At the PBEsol level, the point defect Na<sub>Sr</sub> in Ge<sub>3</sub>Mg<sub>4</sub>SnSr<sub>2</sub> (C222, no. 21) (sublattice concentration 1/6) shows a DOS near E<sub>F</sub> (about ±0.4 eV) of 0.256 states/eV per atom. According to PBEsol, the (010) facet of BiO<sub>8</sub>Sc<sub>2</sub>W (Cmmm, no. 65) (film 3.4 angstroms in thickness) (remark: doubtful) has a WF of 5.70 eV. At the r²SCAN+D3(BJ) level, the point defect As<sub>S</sub> (site 1 of 6) in MoNbS<sub>6</sub>W (P3m1, no. 156) (sublattice concentration 1/24) shows a DOS near E<sub>F</sub> (about ±0.4 eV) of 0.263 states/eV per atom. According to r²SCAN+rVV10, the point defect V<sub>Co</sub><sup>0</sup> (site 2 of 3) in B<sub>8</sub>Co<sub>3</sub>Fe<sub>5</sub> (Pm, no. 6) (relative to the pure elements, supercell of 32 atoms) (remark: doubtful: it includes the strain energy of another functional's geometry) has a ΔE<sub>f</sub> of 1.62 eV. According to optB88-vdW, the point defect In<sub>Ca</sub><sup>0</sup> in Al<sub>4</sub>Au<sub>3</sub>Ca<sub>2</sub>In (P-4m2, no. 115) (relative to the pure elements, supercell of 30 atoms) (remark: doubtful: it includes the strain energy of another functional's geometry) has a ΔE<sub>f</sub> of 2.47 eV. According to HSE06, the point defect Vac<sub>Pt</sub><sup>0</sup> (site 1 of 5) in Au<sub>3</sub>Pt<sub>12</sub>V (P4/mmm, no. 123) (32 atoms per supercell) has a DOS near E<sub>F</sub> (about ±0.4 eV) of 0.740 states/eV per atom. At the SevenNet-0 (machine-learned potential) level, a neutral Pd vacancy in Pd4Cu5 (Immm) (27-atom cell, Cu-rich) shows a ΔE<sub>f</sub> of 0.94 eV. According to LAK, the (101) surface of SrB2C2 (I4/mcm) (8.9 Å film) has a valence band maximum below the vacuum level of 3.66 eV. According to r2SCAN, Ge<sub>3</sub>La<sub>2</sub>MnRh<sub>4</sub> (P-4m2, no. 115) (remark: not the ground state) has a DOS near E<sub>F</sub> (about ±0.4 eV) of 0.551 states/eV per atom, a near-E<sub>F</sub> spin polarization of -4.51 % and a maximum spin magnetic moment on a single atom of 3.988 Bohr magnetons. At the r2SCAN level, the point defect Ge<sub>O</sub> in α-Li<sub>2</sub>O (sublattice concentration 1/16) shows a ΔE<sub>sub</sub> of 10.69 eV. At the PBEsol level, a neutral Se-on-Cr antisite (site 2 of 2) in Cr3Se4 (P-1) (28-atom cell) shows a DOS near E<sub>F</sub> (about ±0.4 eV) of 0.491 states/eV per atom, a near-E<sub>F</sub> spin polarization of 5.43 %, a net spin magnetization integrated over the cell of 2.986 Bohr magnetons and a maximum spin magnetic moment on a single atom of 2.620 Bohr magnetons. According to DD-RSH-CAM, the point defect As<sub>Mg</sub> in MgO<sub>3</sub>Si post-perovskite (sublattice concentration 1/6) has a theoretical energy gap between occupied and unoccupied states of 3.876 eV, a net spin magnetization integrated over the cell of 1 Bohr magnetons and a maximum spin magnetic moment on a single atom of 0.269 Bohr magnetons. At the r2SCAN level, C<sub>2</sub>OSZr<sub>8</sub> (C2/m, no. 12) shows a DOS near E<sub>F</sub> (about ±0.4 eV) of 0.690 states/eV per atom and a mixing energy relative to Zr<sub>4</sub>CO and Zr<sub>4</sub>CS in the P2/m structure of 32.22 meV per atom. At the PBEsol level, the (010) facet of Co<sub>3</sub>O<sub>6</sub>Rb (C2/m, no. 12) (film 8.4 angstroms in thickness) shows a maximum spin magnetic moment on a single atom of 1.800 Bohr magnetons. According to PBEsol, the (100) surface of ScNiAlN (P4/nmm) (9.9 Å film) has a surface energy σ of 1.73 J/m². According to PBEsol, CdHg<sub>4</sub>Se<sub>4</sub>Te (I-4m2, no. 119) has a Voigt–Reuss–Hill shear modulus of 13.91 GPa, an E<sub>VRH</sub> of 38.16 GPa, a single-crystal elastic constant C11 of 74.25 GPa, a single-crystal elastic constant C12 of 31.49 GPa, a single-crystal elastic constant C13 of 44.18 GPa and a single-crystal elastic constant C33 of 58.13 GPa. According to r2SCAN, LaPdGaAl (R3m) has a volume of 21.8 A^3/atom. At the r²SCAN+rVV10 level, the (110) surface of Ti2CrAg (P4/mmm) (8.5 Å film) (remark: doubtful: it includes the strain energy of another functional's geometry) shows a surface energy σ of 2.26 J/m². According to r2SCAN, As substituting for N (next to 4 In and 2 Sc) in YSc3In2N6 (P2/m) (1 in 12) has a unit cell dimension a of 5.884 angstrom, a lattice constant b of 3.333 angstrom, a lattice parameter c of 8.106 angstrom, an average nearest-neighbor distance at the 6-coordinate dopant site of 2.536 angstrom and a volumetric strain based on volume per atom of 6.624 %. According to PET-OMAD-S (machine-learned potential), the point defect Y<sub>Sc</sub> (next to 1 Fe, 6 Sc and 7 Zn) in FeSc<sub>6</sub>Zn<sub>5</sub> (C2/m, no. 12) (sublattice concentration 1/12) has a ΔE<sub>sub</sub> of 0.30 eV. According to r2SCAN, the point defect Al<sub>B</sub> (7-fold site) in B<sub>4</sub>Fe (P6<sub>3</sub>/mmc, no. 194) (sublattice concentration 1/32) (remark: doubtful) has a ΔE<sub>sub</sub> of 1.77 eV. At the MS2 level, Zr2TaGe2 (P4/mbm) (remark: doubtful: it includes the strain energy of another functional's geometry) shows a heat of formation of -0.82 eV/atom. At the r2SCAN level, CoMg<sub>7</sub>Zn (P-6, no. 174) shows a theoretical band-gap energy of 0.00 eV. According to PBEsol, In<sub>3</sub>MgRh<sub>4</sub> (I4/mmm, no. 139) has a single-crystal elastic constant C33 of 246.5 GPa, a single-crystal elastic constant C44 of 96.66 GPa and a Poisson's ratio (Voigt–Reuss–Hill average) of 0.291. According to HSE06, the point defect Pt<sub>Ag</sub> (site 3 of 4) in ordered AgTe<sub>0.5</sub>S<sub>0.5</sub> (P1, no. 1) (sublattice concentration 1/16) has a theoretical largest gap near E<sub>F</sub> of 0.554 eV and a theoretical energy gap between occupied and unoccupied states of 0.000 eV. According to HISS, Br substituting for S (site 1 of 3) in BaCaGeS4 (P21/m) (1 in 16) has a theoretical largest gap near E<sub>F</sub> of 1.612 eV, a theoretical energy gap between occupied and unoccupied states of 1.612 eV, a net spin magnetization integrated over the cell of 1 Bohr magnetons and a maximum spin magnetic moment on a single atom of 0.219 Bohr magnetons. At the r2SCAN level, the (110) facet of AuNiTi<sub>2</sub> (P4mm, no. 99) (film 4.5 angstroms in thickness) shows a DOS near E<sub>F</sub> (about ±0.2 eV) of 0.804 states/eV per atom. According to mBEEF, BiS<sub>2</sub>Sc<sub>4</sub> (P2<sub>1</sub>/m, no. 11) has a DOS near E<sub>F</sub> (about ±0.4 eV) of 0.533 states/eV per atom. At the r2SCAN level, the (001) surface of Co2Ni3 (I4/mmm) (17.5 Å film) shows a net magnetization of 1.18 Bohr magnetons per atom. According to GFN1-xTB (tight binding), ordered CuI<sub>0.75</sub>Cl<sub>0.25</sub> (P-43m, no. 215) has a highest phonon frequency at q = 0 for the cell used in the calculation of 212.1 cm^-1 and a mixing energy relative to CuI and CuCl in the F-43m structure of 17.68 meV per atom. At the PBEsol level, the (110) facet of AlLaZn (Pnma, no. 62) (film 7.9 angstroms in thickness) shows a DOS near E<sub>F</sub> (about ±0.2 eV) of 0.861 states/eV per atom. According to rev-vdW-DF2, a sheet of CaTlSCl (R3m) (3 layers) (remark: doubtful) has a WF of 7.03 eV.